Simulation summary

According to PBE+D3(BJ), ordered GaSe0.625S0.375 in P3m1 ((0001) plane strained biaxially by -4.5%) has a mean in-plane stress, positive in tension of -6.445 GPa.
According to r2SCAN, the Hf-Ni compound HfNi3 in P63/mmc has a volume of 12.6 Å³/atom.
At the PBE level, the Ag-Sn compound Ag3Sn in Pm-3m shows a density of 9.464 g/cm³, a mean distance to the nearest neighbour of 3.016 Å, a lattice constant a of 4.265 Å and a mean distance from the Sn site to its 12 nearest neighbours of 3.016 Å. In the lab, Ag3Sn (Cu3Ti type (oP8), Pmmn) shows a density of 9.93 g/cm³.
According to PBE, cobalt phosphide (Co2P) in Fm-3m has an energy of formation of -0.56 eV/atom. In experiments on Co2P (Pnma), the formation enthalpy is -46.9 kcal/mol (298 K).
At the LDA level, ordered W0.5Mo0.5N in P3m1 shows a density of states within about 0.2 eV of the Fermi level of 0.650 states/eV per atom and a mean Fermi velocity of 3.200 10⁵ m/s.
According to PBEsol, Sc2YN3 in Immm has an energy of formation of -1.98 eV/atom.
According to PET-OMat-S (machine-learned potential), PtGaAl in R-3m (remark: without LO-TO splitting) has a top optical phonon of 272 cm-1.
At the SCAN level, lutetium iron aluminum oxide (LuFeAl2O6) in P4/mmm (pressurized to 2.5 GPa) shows a density of states within about 0.2 eV of the Fermi level of 0.137 states/eV per atom, a spin polarisation near the Fermi level of -95.04 % and a largest spin moment on one atom of 3.924 μB.
At the PBE level, FeNiB2 in Amm2 (-1.5% uniaxial strain along [100]) shows a longest distance from Fe to its first shell of neighbours of 2.146 Å and a mean transverse strain of 0.518 %.
At the AM05 level, Ti4C3N in R-3m ((0001) plane strained biaxially by +1.5%) shows a volume of 9.9 Å³/atom.
According to PET-OMat-S (machine-learned potential), ordered Zr0.25Ti0.75O2 in C222 (uniaxial [001] strain of +3%, laterally clamped) has an energy relative to the unstrained cell of 9.231 meV/atom and a uniaxial stress, positive in tension of 7.768 GPa.
According to PBE, Cr4Ru3CoPb4 in Imm2 has a lattice constant a of 8.587 Å, a lattice constant b of 8.627 Å and a lattice constant c of 12.28 Å.
At the PET-MAD-S 1.6 (machine-learned potential) level, lead tin selenide (PbSnSe2) in Pmm2 shows a volume of 28.9 Å³/atom.
At the PBEsol level, palladium iridium nickel germanide (Pd2IrNiGe2) in P-6m2 shows a density of states within about 0.2 eV of the Fermi level of 0.499 states/eV per atom.
According to r2SCAN, sodium lanthanum tin oxide (Na2La2Sn3O10) in I4/mmm has a calculated band gap of 2.56 eV.
At the PBEsol level, InGaO3 in R3c (+4.5% uniaxial strain along [0001]) shows a mean electron mass of 0.17 m_e.
At the PBEsol level, the Li-Co-Zn-In compound Li4CoZnIn2 in R3m ((10-10) plane strained biaxially by -0.8%) shows a volume of 15.0 Å³/atom.
According to AM05, scandium zinc aluminum oxide (ScZnAlO4) in R3m has a calculated smallest direct gap of 3.218 eV.
According to PBEsol, indium telluride (In6Te) in R-3m has an energy of formation of 0.11 eV/atom.
According to PBE, scandium aluminum nitride (ScAl2N3) in Cm has a shortest distance from Sc to its first shell of neighbours of 2.025 Å and a longest distance from Sc to its first shell of neighbours of 2.142 Å.
At the PBEsol level, indium arsenide (InAs) in P63/mmc shows an energy of formation of -0.01 eV/atom. Measurements on InAs (F-43m) find a formation enthalpy of -58.6 kJ/mol (298 K).
According to r2SCAN0, Cd3SSeTe in P3m1 has a calculated smallest direct gap of 1.719 eV.
At the PET-OMat-S (machine-learned potential) level, the Ni-Fe-Pt compound Ni4FePt3 in I4/mmm shows an energy of formation of -0.12 eV/atom.
According to PBEsol, Ge2ZrTiO6 in R3m (under uniaxial strain of -2.4% in the [0001] direction) has a mean transverse strain of 0.498 %.